Calculated properties

- triclinic VSnSe4 (vanadium tin selenide) in #2: r2SCAN+D3(BJ)-ATM net magnetic moment μ 0.19 μ_B/atom
- tetragonal LaYRu2Si2 (lanthanum yttrium ruthenium silicide) in #99: DFT (PBEsol) lattice constant a 4.187 Å, unit-cell edge length c 6.776 Å
- CaCuBi in P4/nmm, (001) surface, 13.8 Å film: DFT (PBEsol) E_vac − EF 2.63 eV
- trigonal VSn4S3Se7 in #156, Bi(Sn) (site 2 of 4), substituted fraction x = 1/12: r2SCAN+D3(BJ) (remark: doubtful: it includes the strain energy of another functional's geometry) ΔE_sub 1.16 eV
- TaSn3S4Se4 in P2/m: optB88-vdW density of states N(E) averaged over approximately EF ± 0.4 eV 0.176 states/eV per atom
- Ni2Ge in P63/mmc, Mo substituting for Ge, 25% Mo: MGGAC density of states N(E) averaged over approximately EF ± 0.4 eV 0.696 states/eV per atom
- BeCdSn4Zn2Te8 in P-1: PET-OMAD-S (machine-learned potential) V/N 26.5 A^3/atom
- tetragonal Mg2Sn5 intermetallic in #127, (100) slab, film thickness 10.4 Å: HSE06 hybrid DFT computed band gap 0.00 eV
- triclinic Hf2Zr2C3 (hafnium zirconium carbide) in #2: AM05 density of states N(E) averaged over approximately EF ± 0.4 eV 0.341 states/eV per atom
- rhombohedral V4Mo3 intermetallic in #166: r2SCAN+SOC density of states N(E) averaged over approximately EF ± 0.2 eV 0.869 states/eV per atom
- orthorhombic CaV2O5 (calcium vanadium oxide) in #59: PBEsol+DMFT maximum long-time d-shell magnetic moment in the paramagnetic phase 0.996 μB, largest instantaneous d-electron local moment 1.578 μB
- YRhZn in P-62m: MACE-MPA-0 (machine-learned potential) wavenumber of the lowest-lying optical phonon at the Brillouin zone centre (negative if imaginary) 77.13 cm⁻¹
- tetragonal Ti6Fe3CoZn2 intermetallic in #107: PET-OMat-S (machine-learned potential) formation energy per atom -0.33 eV/atom
- cubic Cu3NiTe4 (copper nickel telluride) in #215, Sb(Te), substituted fraction x = 1/16: AM05 (remark: doubtful: it includes the strain energy of another functional's geometry) ΔE_sub 0.48 eV
- rhombohedral CaYSeS (11-20) in #160, film thickness 7.9 Å: DFT-LDA (remark: doubtful: it includes the strain energy of another functional's geometry) surface energy per unit area 1.18 J m⁻²
- orthorhombic Co2WSiGe in #63: HSE06 hybrid DFT V/N 12.5 A^3/atom
- TaPtIn in F-43m: PET-OMat-S (machine-learned potential) isotropic shear modulus μ (Hill approximation) 55.82 GPa, E_Hill 149.6 GPa, elastic stiffness constant C11 219.3 GPa, elastic stiffness constant C12 124.7 GPa, elastic stiffness constant C44 62.31 GPa, Poisson's ratio (Hill) 0.340
- tetragonal BaEuTi2O5 (barium europium titanium oxide) in #107: HSEsol computed band gap 0.00 eV
- Cu3Au-type NbIr3, Mo(Ir), substituted fraction x = 1/24: HSE06 hybrid DFT ΔE_sub 1.35 eV
- Fr2TaCl6 in Fm-3m: r2SCAN meta-GGA lattice constant a 10.55 Å, calculated density 4.747 g cm⁻³, mean NN distance 2.708 Å, shortest interatomic distance 2.414 Å
- tetragonal K2MnCl4Br2 (101) in #139, film thickness 5.7 Å: vdW-DF-C09 electron affinity (EA) 5.11 eV
- V2MoAu in P4/nmm: PET-OMat-S (machine-learned potential) (remark: without LO-TO splitting) highest phonon wavenumber at q = 0 (without LO–TO splitting) 289 cm⁻¹
- rhombohedral Pt3Ni intermetallic in #166, (11-20) slab, film thickness 6.8 Å: HSE06 hybrid DFT net magnetic moment μ 0.44 μ_B/atom
- WSnS3Te in Imm2, (110) surface, 10.5 Å film: MVS density of states N(E) averaged over approximately EF ± 0.2 eV 0.179 states/eV per atom
- cubic CaLaInGa intermetallic in #216: MACE-MPA-0 (machine-learned potential) isotropic shear modulus μ (Hill approximation) 22.34 GPa, E_Hill 57.01 GPa, elastic stiffness constant C11 61.96 GPa, elastic stiffness constant C12 32.64 GPa, elastic stiffness constant C44 29.63 GPa, Poisson's ratio (Hill) 0.276
- tetragonal Ca2PdNi3As4 (calcium palladium nickel arsenide) in #115, In(Pd), substituted fraction x = 1/4: r2SCAN meta-GGA lattice constant a 4.184 Å, unit-cell edge length c 9.761 Å, average distance from the dopant site to its 4 nearest neighbors 2.629 Å, relative change in volume per atom 1.536 %
- tetragonal CuIn5S4Se4 in #111, neutral V(In) (next to 4 Se), simulation box of 28 atoms: r2SCAN+D3(BJ)-ATM (remark: doubtful: the moment doesn't fit the electron count, so bands are partly filled on this k-mesh) net spin magnetic moment per cell 2.615 μB, maximum site-projected spin moment 0.369 μB
- Ni2SeS3, Te substituting for Se in a sheet, 1 in 6: DFT (PBEsol) computed largest energy gap near the Fermi level 0.291 eV, computed E_gap (HOMO-LUMO) 0.291 eV
- monoclinic Sb4Te3 in #12, P(Te) (site 2 of 3), substituted fraction x = 1/18: r2SCAN meta-GGA (remark: doubtful: it includes the strain energy of another functional's geometry) ΔE_sub 0.82 eV
- MnCu2Ga in Fm-3m, (110) surface, 6.2 Å film: r2SCAN meta-GGA density of states N(E) averaged over approximately EF ± 0.2 eV 0.351 states/eV per atom, maximum site-projected spin moment 4.070 μB
- triclinic InGaAsP in #1: r2SCAN+D4 mixing energy relative to InGaP2 and InGaAs2 in the Cmmm structure 3.539 meV atom⁻¹
- orthorhombic ScAu2Si (scandium gold silicide) in #63: optPBE-vdW density of states N(E) averaged over approximately EF ± 0.2 eV 0.412 states/eV per atom